Within r2SCAN, Fe3Al2Si3 in P-1 (temperature: 300, doping: 20) is found to have a complexity factor with 10²⁰ holes per cm³ at 300 K of 2.6, a peak power factor with holes at 300 K for 10 fs of 9.6 μW/(cm K²), a peak power factor with holes at 300 K for 10 fs along the best axis of 12.2 μW/(cm K²) and a ratio of the best axis's peak power factor with holes at 300 K to the worst axis's at that doping of 2.4. Within r2SCAN, CaSn2Te3 in P-3m1 (temperature: 300, doping: 20) is found to have a complexity factor with 10²⁰ holes per cm³ at 300 K of 1.1, a peak power factor with holes at 300 K for 10 fs of 1.7 μW/(cm K²), a peak power factor with holes at 300 K for 10 fs along the best axis of 2.3 μW/(cm K²) and a ratio of the best axis's peak power factor with holes at 300 K to the worst axis's at that doping of 3.4.